Computed values

r²SCAN predicts that interstitial H near the interface of pseudomorphic In0.5Ga0.5P on GaAs(001) (0.4 Å into the GaAs from interface 1, bonded to 1 P at charge +1, bonded to 1 Ga at charge -1) (remark: one site in one model; its depth differs with its charge; the same calculation in HSE06 missed its lab check) has a trap energy ET − EV for the +1/-1 transition, with respect to the GaAs valence band of 0.62 eV.
r2SCAN on r2SCAN+rVV10 geometries gives a surface Al atom (bonded to 9 Al, and to C of the adsorbate; 0.2 Å above the adsorbate-free surface's top heavy atom; one of 2 alike) beside intact adsorbed CF2 on uncovered (111) face of aluminum (coverage 0.91 per nm²) (remark: at best metastable, as a reacted form is lower) an Al Bader charge (ground state) of 0.73 e and a Bader charge of Al with the core hole (hole charge included) of -0.59 e.